crystal	space group	system	method	remark	result
CaZnO2(001) surface	Pnma	thickness t = 5.3 Å	HISS	-	calculated direct gap Eg,dir 4.802 eV
Bi4STe2Se3	Cm	-	PET-MAD-S 1.6+D3(BJ) (machine-learned potential)	-	B0 34 GPa
RuNi2Cu2Al5(110) surface	P4/mmm	thickness t = 8.4 Å	HSE	doubtful: it includes the strain energy of another functional's geometry	specific surface energy 1.63 J/m2
YRuZn2(100) surface	I4/mmm	thickness t = 8.0 Å	OFR2	-	calculated Eg 0.00 eV
HfRuGa5	P4/mmm	tungsten on the hafnium site, on 1 of 4 sublattice sites	DFT-LDA	doubtful: it includes the strain energy of another functional's geometry	substitution energy E_sub 2.79 eV
MgZrRuRh(110) surface	F-43m	thickness t = 8.9 Å	r²SCAN+D3(BJ)-ATM	doubtful: it includes the strain energy of another functional's geometry	specific surface energy 2.23 J/m2
K3InP2	C2/c	sulfur on the phosphorus site, on 1 of 8 sublattice sites	r²SCAN	-	a 10.36 angstrom; cell length b 14.58 angstrom; length of lattice vector c 6.835 angstrom; average distance from the impurity site to the 2 nearest atoms 2.777 angstrom; per-atom volume change ΔV/V0 2.134 %
Ru2RhPt	P4mm	-	BEEF-vdW	-	E_form 0.00 eV per atom
NiSe2O5 (nickel(II) diselenite)	C2/c	neutral oxygen vacancy (site 2 of 3), supercell size: 32 atoms	r²SCAN	-	total magnetic moment per cell 0.000 Bohr magnetons; largest on-site spin moment 1.700 Bohr magnetons
Mg5Zn	R32	mercury on the zinc site, on 1 of 8 sublattice sites	HSE	-	substitution energy E_sub -0.57 eV
RbHgF2Br	P2_1/m	-	PET-MAD-S 1.6 (machine-learned potential)	-	V/N 25.6 Å^3/atom
ScAu3(100) surface	Pmmn	thickness t = 7.2 Å	HSE03	-	calculated Eg 0.00 eV
MoSi2-type Ti2Pd	I4/mmm	La substituting for Ti, 10% La	optB88-vdW	-	electronic DOS in a window of about ±0.4 eV centered on the Fermi energy 0.953 states/eV per atom
NaAg2Cl3	I4/mmm	-	DD-r²SCANH	-	calculated Eg 3.76 eV
Lu4Hf3O12	P-1	(110) surface, 7.8 Å film	HSE	-	mean distance to the closest neighbouring atom 2.053 angstrom; film thickness measured between the outermost atomic centers 8.364 angstrom; minimum interatomic distance 1.909 angstrom
infinite-layer SrCuO2	-	-	GAM	-	electronic DOS in a window of about ±0.4 eV centered on the Fermi energy 0.236 states/eV per atom
V3Cr2	I4/mmm	copper on the chromium site, on 1 of 10 sublattice sites	HSE12	-	electronic DOS in a window of about ±0.4 eV centered on the Fermi energy 0.601 states/eV per atom
PdAu6	P4/mmm	neutral palladium vacancy, supercell size: 28 atoms	r²SCAN	-	electronic DOS in a window of about ±0.4 eV centered on the Fermi energy 0.270 states/eV per atom
LaGa2Al4	Cmmm	-	GGA-PBEsol	-	electronic DOS in a window of about ±0.2 eV centered on the Fermi energy 0.562 states/eV per atom
Rh5Ni4(001) surface	I4/mmm	thickness t = 7.3 Å	GGA-PBEsol	-	electronic DOS in a window of about ±0.2 eV centered on the Fermi energy 1.956 states/eV per atom; spin polarization around the Fermi energy -10.77 %; largest on-site spin moment 0.507 Bohr magnetons
Hf2NiGe2	C2/m	-	HSE	doubtful: it includes the strain energy of another functional's geometry	E_form -0.78 eV per atom
NaPoSe2(101) surface	I4_1/amd	thickness t = 10.7 Å	AM05	doubtful: it includes the strain energy of another functional's geometry	specific surface energy 0.23 J/m2
pyrite-type palladium difluoride	-	antimony on the palladium site, on 1 of 8 sublattice sites	PET-OMAD-S (machine-learned potential)	-	substitution energy E_sub -3.01 eV
Ba3ScIr2O9	P-3m1	yttrium on the barium site (site 1 of 2), on 1 of 6 sublattice sites	vdW-DF-C09	-	electronic DOS in a window of about ±0.4 eV centered on the Fermi energy 0.570 states/eV per atom; spin polarization around the Fermi energy -3.03 %; total magnetic moment per cell 1.285 Bohr magnetons; largest on-site spin moment 0.395 Bohr magnetons
Cd5HgTe6	R3	neutral cadmium vacancy (site 2 of 3), supercell size: 24 atoms	DD-r²SCANH	doubtful	calculated width of the largest electronic gap close to EF 1.036 eV; total magnetic moment per cell 0.249 Bohr magnetons; largest on-site spin moment 0.050 Bohr magnetons
Cd4Zn2S5Te	Cm	neutral cadmium vacancy (site 1 of 4), 24-atom cell, chemical potentials of the pure elements	r²SCAN	-	defect formation energy 3.83 eV
YZrCu2Ga2(11-20) surface	P-6m2	thickness t = 6.4 Å	GGA-PBEsol	-	vacuum work function 4.17 eV
ZnTa2O6 (zinc tantalate)	C2/m	-	EV93	doubtful	orientationally averaged effective hole mass (harmonic average) 1.940 m0
TaW2Mo	Immm	(010) surface, 4.5 Å film	GGA-PBEsol	-	vacuum work function 4.60 eV
V15Co	Cmmm	neutral vanadium vacancy (site 3 of 7), 32-site supercell, μ_Co at the Co-rich limit	SOGGA	doubtful: it includes the strain energy of another functional's geometry	defect formation energy 2.52 eV
zinc-blende ZnO	-	lead on the zinc site, x_Pb = 12.5%	HSE	-	a 4.692 angstrom; average distance from the impurity site to the 4 nearest atoms 2.250 angstrom; per-atom volume change ΔV/V0 8.242 %
NiCu11Sn4	Pmm2	neutral carbon interstitial, supercell size: 32 atoms	r²SCAN	-	displacement d_max of the most displaced host atom 0.170 angstrom